Simulation summary

1. regular C-C bond with an added N atom near the SiO2/polar-face 4H-SiC interface (model 4), depth 1.1 Å in the 4H-SiC, SiO2 on Si-face (0001), interface 1: r²SCAN (remark: one site in one model; shallow levels aren't counted; the passivant doesn't stay bonded at the defect; the defect moves or rebonds away from this site; includes a wider rearrangement of the stack) stable charge with the Fermi level at the VBM of 4H-SiC 1 e, stable charge with the Fermi level at the CBM of 4H-SiC -1 e